First-principles data

| Compound | Space group | Case | Method | Remark | Result | experiment |
|---|---|---|---|---|---|---|
| Cs$_{2}$SnBr$_{3}$I$_{3}$ | Fmm2, orthorhombic | Te-for-Br substitution (site 2 of 2), 1 in every 12 substituted | PBE | - | net spin moment of the cell 1 μB; largest spin moment on one atom 0.369 μB | - |
| (1 0 0)-oriented Co$_{3}$Ni$_{2}$Si$_{10}$ surface | C2/m, monoclinic | d$_{slab}$ = 11.0 Å | PBE | - | work function 4.89 eV | - |
| VO2 | - | (100) film, about 11 Å thick, with Se for the outermost O | LDA | doubtful: the cells may be in different spin or electronic states, so their differences needn't come from the stated change | net magnetic moment 0.25 μB per atom | - |
| Al$_{2}$O$_{3}$ (aluminium oxide) | R3m, rhombohedral | - | SCAN | doubtful: it includes the strain energy of another functional's geometry | formation energy -3.32 eV per atom | Al2O3 (phase not stated): formation enthalpy = -1669.8 kJ/mol (298 K) |